BC$_{2}$P in I$\bar{4}$2d was studied in derived from r²SCAN and from AFQMC on cohesion (with the RPA's size correction), where its AFQMC cohesive energy density equals 0.780 eV/Å³.